crystal, symmetry, case, theory, remark, substitution energy [eV]
CdF6Pt, No. 148, "substitutional Ga impurity at the Cd site, 1 in 4", PBEsol, doubtful: it includes the strain energy of another functional's geometry, -0.41
BaPtSb, No. 187, "substitutional Pb impurity at the Sb site, 1 in 8", PBEsol, -, 1.25